Simulation summary

NaTiSe2 (C2/c) was studied in LAK, where its maximum spin magnetic moment on a single atom equals 0.915 μ_B. K3ErV2O8 (P-3m1) was studied in r²SCAN, where its maximum spin magnetic moment on a single atom equals 2.926 μ_B.